According to hybrid DFT (HSE06), TiMg$_{2}$SiO$_{6}$ (R3) has a theoretical bandgap of 5.20 eV. At the DFT (r2SCAN) level, Cu$_{4}$O$_{2}$SeS (P2) (-2.25% biaxial strain parallel to (001)) shows a theoretical bandgap of 0.00 eV.